Calculated properties

crystal; case; theory; remark; result
amorphous SiO2 with 4.1 OH per nm²; "HfI4 adsorbed on a full inhibitor layer of bis(dimethylamino)dimethylsilane (bound by SiMe2(NMe2)2 + H* → SiC4H12N* + C2H7N; 2.1 per nm²), 1.45 nm² cell"; r2SCAN+rVV10; "not checked against measurements; one patch of a glass that a learned potential made; the slab has a lower form"; molecular adsorption energy (negative if bound) -0.65 eV
O vacancy decorated with NH near the interface of amorphous HfO2 on amorphous In2O3; 0.0 Å into the a-HfO2 from interface 1; HISS; "one site in one model; a lower structure may be missing; the passivant doesn't stay bonded at the defect; its depth differs with its charge; not checked against measurements"; binding energy (positive if bound) relative to a free NH radical (charge +2 before and after) 1.79 eV
oxygen vacancy (V_O) close to the interface between amorphous ZrO2 and amorphous Al2O3; 3-coordinated site (all Al) in amorphous Al2O3, 3.0 Å away from interface 1; DFT-HSE06; "one site in one model; a metastable level; the glass itself may hold the carrier; not converged with the cell's size; a lower structure may be missing; this method missed its lab check"; "transition level above valence band of amorphous ZrO2 (+2/+1) 4.79 eV; transition level below conduction band of amorphous ZrO2 (+2/+1) 0.27 eV; transition level above valence band of amorphous Al2O3 (+2/+1) 4.74 eV; transition level below conduction band of amorphous Al2O3 (+2/+1) 0.70 eV"
InSb; Fe incorporated on the In sublattice, dopant-favourable growth limit, (Δμ_Fe, Δμ_In) = (0, -0.41) eV with respect to the elements; r2SCAN+rVV10 with HSE06 band edges; "an unsure finite-size correction; not checked against measurements"; "formation energy with Fermi level at valence band top (charge 0) 1.33 eV; formation energy with Fermi level at valence band top (charge -1) 1.70 eV; formation energy with Fermi level at valence band top (charge -2) 2.73 eV; formation energy with Fermi level in mid gap 1.33 eV"